Simulation summary

Task: estimate the PBEsol on HSE06 geometries result for H at an interstitial site (Hᵢ) in baddeleyite-type HfO₂ (charge 0, spin 1/2, about C1 symmetry, nucleus: Hf with 7 O at 2.05 to 2.26 Å and 1 H at 2.13 Å, 2.13 Å from the atom with the most spin) (remark: this charge is never the stable one; the isotropic part lacks core polarization).
Answer: isotropic ¹⁷⁷Hf hyperfine coupling a 21.0 MHz and axial ¹⁷⁷Hf hyperfine coupling b (A∥ = a + 2b) 7.84 MHz